Simulation summary

formula  space group  system  observed  method  remark  result
ZrHf₃C₂Si₂  Pm  -  -  MACE-MPA-0 (machine-learned potential)  -  Hill-averaged shear modulus GH 75.13 GPa; E_VRH 194.4 GPa; highest Γ-point phonon frequency of the simulation cell 363.8 cm^-1; isotropic Poisson ratio (VRH) 0.294; polycrystalline longitudinal elastic wave velocity vl 5.015 km s⁻¹; aggregate shear-wave velocity VS 2.709 km s⁻¹
PdNi  R-3m  (10-11) surface, 7.0 Å film  -  PBE  -  computed band gap 0.00 eV
InAl₄P₃Sb₂  Cm  -  -  r2SCAN  -  formation energy per atom -0.44 eV atom⁻¹
10H-PbI₂  -  two-dimensional structure, 3-layer-thick film  -  rev-vdW-DF2  -  VBM depth below vacuum 6.37 eV
GeSb2Se4  R3m  sheet, 1 layer  -  optB88-vdW  doubtful  VBM depth below vacuum 5.14 eV
CoCu₂ intermetallic  C2/m  (110) facet, film thickness 7.1 Å  -  r2SCAN  -  magnetic moment per atom 0.63 μ_B/atom
TaNbRu₂ intermetallic  P4/mmm  -  -  PBEsol  -  lattice constant a 3.020 Å; unit cell dimension c 6.829 Å; crystal density 12.69 g/cc; mean distance to the closest neighbouring atom 2.698 Å; minimum interatomic distance 2.660 Å
scandium aluminum nitride (Sc₃AlN₄)  R-3m  -  -  PET-OMat-S (machine-learned potential)  -  mean atomic volume 10.8 Å3/atom
Ruddlesden–Popper Sr3Ti2O7  I4/mmm  Y substituting for Sr (12-fold site), 1 in 6  -  MACE-MPA-0+D3(BJ) (machine-learned potential)  -  substitution energy E_sub -0.51 eV
Al₅P₄As  R3m  -  -  PBEsol+D3  -  computed largest energy gap near the Fermi level 1.196 eV; computed gap between the highest occupied and lowest unoccupied levels 1.196 eV
WMo3TeS7  Pm  -  -  MACE-MPA-0 (machine-learned potential)  doubtful: it includes the strain energy of another functional's geometry  formation energy per atom -0.61 eV atom⁻¹
Zn₂SeS  P-4m2  -  -  r2SCAN  -  lattice constant a 3.906 Å; unit cell dimension c 5.527 Å
Ca2GaSb  Amm2  -  -  PBEsol  -  mean atomic volume 27.0 Å3/atom
α-PbF2  Pnma  (010) surface, 5.8 Å film  bulk PbF2 (phase not stated): band gap = 5.8 eV (300 K)  HSE06@PBE  -  computed band gap 5.66 eV
Hf₅Si₃N  P6₃/mcm  Ti incorporated on the Hf sublattice (TiHf) (8-fold site), sublattice concentration 1/20  -  MACE-MPA-0 (machine-learned potential)  -  substitution energy E_sub -0.21 eV
Sn₃GeSi₈  Cm  -  -  SCAN  -  computed gap between the highest occupied and lowest unoccupied levels 0.087 eV
indium gallium aluminum nitride (InGa₃Al₂N₆)  P3m1  C incorporated on the N sublattice (CN) (site 5 of 6), sublattice concentration 1/18  -  MACE-MPA-0 (machine-learned potential)  -  substitution energy E_sub 2.33 eV
indium gallium phosphide (InGaP₂)  P3m1  neutral In vacancy (VIn), 36-atom cell, μi = μi(pure element)  -  PET-OMat-S+D3(BJ) (machine-learned potential)  -  defect formation energy 3.60 eV
C54 TiGe₂  Fddd  (100) facet, film thickness 5.0 Å  -  LDA  -  near-Fermi-level density of states (DOS, window half-width ≈ 0.2 eV) 0.727 states/eV per atom
NbCo₂Ni intermetallic  P4/mmm  Zr incorporated on the Nb sublattice (ZrNb), 12.5% Zr doping  -  PBEsol  -  near-Fermi-level density of states (DOS, window half-width ≈ 0.4 eV) 0.753 states/eV per atom; net spin magnetic moment per cell 6.809 μ_B; highest spin magnetic moment among all atomic sites 0.489 μ_B
MoSeTe  P63mc  neutral Se vacancy, 24-atom cell  -  HSE06@PBE  -  computed largest energy gap near the Fermi level 0.483 eV; computed gap between the highest occupied and lowest unoccupied levels 0.483 eV
barium strontium titanium oxide (BaSrTi₂O₆)  I4mm  -  -  PBE  -  mean atomic volume 12.9 Å3/atom
TiMoPt₂Ni₂ intermetallic  Cm  -  -  MACE-MPA-0 (machine-learned potential)  -  formation energy per atom -0.46 eV atom⁻¹
Hf₅N₅O₂  C2/m  neutral N vacancy (VN) (site 3 of 3), calculated in a cell of 36 atoms  -  r2SCAN  -  near-Fermi-level density of states (DOS, window half-width ≈ 0.4 eV) 0.107 states/eV per atom